| Formula | Case | Functional | Remark | Transition-state energy relative to the isolated neutral passivated site and gas-phase H2O [eV] |
|---|---|---|---|---|
| Si dangling bond back-bonded to two O atoms and one Si atom near the SiO2/Si0.75Ge0.25(110) interface (Si0.75Ge0.25 strained to Si) | 1.4 Å into the amorphous SiO2 from interface 1, total charge 0, reaction: Si-Cl + H2O → Si-OH + HCl | HSE | one path at one site in one model; a higher saddle may be missing; not checked against measurements | 0.97 |